Task: estimate the HSE result for orthorhombic CaO₃Zr (Pnma, No. 62).
Answer: calculated energy band gap 5.7 eV

Q: What does r²SCAN give for CoFe₂Ni (R3m, No. 160)?
A: The magnetic moment is 2.0 μB per atom.

Task: estimate the AM05 result for the neutral Cs self-interstitial in Br₆CoCs₂Sc (P3̄m1, No. 164) (calculated in a cell of 30 atoms).
Answer: calculated electronic gap between occupied and empty levels 0.084 eV

Q: What does HSE give for a (001) film of ZnInGa (about 12 Å thick (on the ordered crystal's own axes), with Al for the outermost Ga) (remark: doubtful)?
A: The WF is 3.8 eV.

Q: What does PET-OMat-S (machine-learned potential) give for an Ir-for-Pt substitution in L1₂-ordered AgPt₃ (substitution level 1/24)?
A: The substitutional energy is 0.7 eV.

Task: estimate the r²SCAN result for Al₂BiSb(110) surface (I4̄2d, No. 122) (17.7 Å thick film).
Answer: EA 4.0 eV

Task: estimate the r²SCAN result for V substituting for Mo in Mo2Ga2C (P63/mmc) (25% V).
Answer: a-axis lattice constant 3.005 Å, c 17.98 Å, average distance from the impurity site to the 3 nearest atoms 2.025 Å and atomic volume change ΔΩ/Ω_0 -2.749 %

Q: What does r2SCAN+D3(BJ) give for a Ge-for-In substitution in F₆InPt (C2/m, No. 12) (substitution level 1/4)?
A: The substitutional energy is 0.6 eV.

Task: estimate the PET-MAD-S 1.6 (machine-learned potential) result for a neutral He interstitial in La2Zn5Al3 (P-4m2) (30-atom cell, from the pure elements).
Answer: energy of formation 1.9 eV

Q: What does BLYP give for a Mn-for-Al substitution in gamma-AlTi (substitution level 1/16)?
A: The density of states within about 0.4 eV of the Fermi energy is 0.869 states/eV per atom.

Task: estimate the r²SCAN result for a (111) film of Cu2P (about 12 Å thick).
Answer: density of states within about 0.2 eV of the Fermi energy 0.429 states/eV per atom

Task: estimate the rev-vdW-DF2 result for ZrTeS2 (Pm).
Answer: volume 23 Å³/atom

Task: estimate the GGA-PBEsol result for a slab cut parallel to the (110) plane of PtSc (≈14 Å thick, Pt → Pd substitution at the outermost Pt sites).
Answer: mean distance to the closest neighbouring atom 2.744 Å, thickness between the outermost atoms 11.57 Å and first-neighbor distance from a substitutional site to the film's host atoms 2.686 Å

Task: estimate the r²SCAN result for HfScTi₄Zr₂ (Amm2, No. 38).
Answer: density of states within about 0.4 eV of the Fermi energy 1.016 states/eV per atom and energy of mixing ΔE_mix (reference states: ScHfZr₆ and ScHfTi₆, both in space group Amm2) 12.87 meV atom⁻¹

Q: What does HISS give for a two-dimensional crystal of ordered Hf₀.₇₅Zr₀.₂₅S₀.₅Se₁.₅ (Pm, No. 6) (number of layers: 1)?
A: The EA is 4.9 eV.

Task: estimate the HSE06+D3 result for a two-dimensional crystal of S₄SnTe (C2/m, No. 12) (2-layer).
Answer: calculated energy band gap 1.3 eV

Task: estimate the SOGGA11-X result for ordered CuInSi₀.₅Ge₀.₅Se₄ (C2, No. 5).
Answer: calculated energy band gap 3.8 eV

Q: What does PET-OMat-S (machine-learned potential) give for a Hf-for-Ti substitution in Ta₆TiW (Pm3̄, No. 200) (substitution level 1/4)?
A: The substitutional energy is 0.3 eV.

As measured, B6Y (Pm-3m) has a work function of 2.2 eV (apparent (Richardson) work function, thermionic emission).
Task: estimate the LDA result for B₆Y(110) surface (Pm3̄m, No. 221) (5.8 Å thick film).
Answer: WF 5.4 eV

Task: estimate the r²SCAN result for Mo substituting for Mn in MnFeAs (F-43m) (1 in 8) (remark: doubtful).
Answer: substitutional energy -0.5 eV

Task: estimate the HSE12s result for ordered Sr₀.₇Ca₀.₃(001) surface (P1̄, No. 2) (10.2 Å thick film).
Answer: density of states within about 0.2 eV of the Fermi energy 1.154 states/eV per atom

Task: estimate the MS-PBEl result for a Ta-for-Ir substitution in IrMoO₅ (Amm2, No. 38) (substitution level 1/4) (remark: doubtful).
Answer: density of states within about 0.4 eV of the Fermi energy 0.334 states/eV per atom

Q: What does GGA-PBEsol give for Ge₂PbSr₂(100) surface (Cmmm, No. 65) (6.0 Å thick film)?
A: The density of states within about 0.2 eV of the Fermi energy is 0.884 states/eV per atom.

Q: What does GGA-PBEsol give for Ba2InO4 (I4/mmm)?
A: The second-order elastic constant C33 is 163.7 GPa, the second-order elastic constant C44 is 38.79 GPa, the Poisson's ratio from the Hill-averaged bulk and shear moduli is 0.299, the speed of sound (longitudinal, polycrystalline) is 4.827 km s⁻¹, the v_t (polycrystal) is 2.586 km s⁻¹ and the Debye temperature from elastic constants is 336.9 K.